Calculations on LiNbCoAl (space group F-43m) with DFT-LDA yield an average electron effective mass of 0.26 mₑ.

With MACE-MPA-0 (machine-learned potential), we obtain for hexagonal TiCo$_{7}$ (space group P$\bar{6}$m2) a K$_{0}$ of 179 GPa.

With r2SCAN meta-GGA, we obtain for tetragonal Cs$_{2}$RbVOF$_{5}$ (space group I4mm) an average electron effective mass of 4.46 mₑ.

With PBEsol+DMFT, we obtain for rhombohedral Ni$_{3}$PtCu (space group R3m) (at p = 2.5 GPa) a largest long-lived d-shell local moment in the paramagnetic state of 0.416 μ_B, a maximum instantaneous local moment of a d shell of 1.049 μ_B and a quasiparticle mass renormalisation of 2.324.

Calculations on MgAl2O4 spinel (space group Fd-3m) (-1.5% uniaxial strain along [111]) with DSH yield a calculated band gap E$_{g}$ of 9.04 eV.

Calculations on GaAl4P4As (space group I-4) with DFT (PBEsol) yield a cell volume per atom of 20.9 Å³/atom.

With DFT (PBEsol), we obtain for tetragonal AuAlTe$_{2}$ (space group I$\bar{4}$2d) a K$_{0}$ of 57 GPa.

Calculations on Y2ScAlO6 (space group R-3) with TPSS yield a m$_{h}$* (harmonic average over directions) of 0.973 mₑ.

With MS0, we obtain for orthorhombic MgInCl$_{5}$ (space group Immm) a median energy of optical transitions of 9.507 eV.

With r2SCAN+D3(BJ), we obtain for monoclinic Bi$_{2}$Sb$_{4}$SeTe$_{8}$ (space group Cm) (+1.2% equibiaxial strain in (001)) an E(ε) − E(0) of 2.092 meV/atom and a mean in-plane normal stress in the tension-positive convention of 0.845 GPa.

With SG4, we obtain for Zr3NiO (space group Cmcm) (+2.25% biaxial strain in the (010) plane) (remark: doubtful: the average over energy may be far from the value at the Fermi level itself, and can even change the other way) a density of electronic states g(E) within roughly 0.2 eV on either side of the Fermi level of 0.701 states/eV per atom.

With HSE06 hybrid DFT, we obtain for trigonal CoGe$_{4}$ (space group P3$_{1}$21) a density of electronic states g(E) within roughly 0.4 eV on either side of the Fermi level of 0.166 states/eV per atom.

With r2SCAN meta-GGA, we obtain for monoclinic Cd$_{2}$Zr$_{3}$O$_{8}$ (space group C2/m) a cell volume per atom of 14.3 Å³/atom.

With r2SCAN meta-GGA, we obtain for NbWCu2Al4 (space group C2) a density of 7.291 g/cm3, a mean NN distance of 2.574 Å, an a of 5.198 Å, a lattice parameter b of 15.61 Å, a c lattice constant of 8.620 Å and a ∠(a, c) of the conventional cell of 90.00 deg.

With HSE06+D3, we obtain for WS2 (space group P-6m2) (at 1 GPa) a ΔV/V$_{0}$ of -2.637 %.

Calculations on trigonal Zn$_{2}$Al$_{2}$S$_{2}$Se$_{3}$ (space group P$\bar{3}$m1) with DFT-LDA yield a K$_{0}$ of 54 GPa.